Simulation summary

## Ti at the coincidence interface of Rh(111) with Ti(0001), most stable site, solute coverage 1 per 1.00 nm², surface-cell ratio 16:13, rotation angle 13.9°, Ti strain 1.6% and 1.6%
r²SCAN results
remark: an idealized interface, with no sites tried inside the Ti
shortest Ti-Rh distance from the solute: 2.65 Å
Bader charge of the Ti solute: 1.54 e
Hirshfeld magnetic moment of the Ti solute: 0.00 μB
Voronoi volume of the Ti solute: 13.9 Å³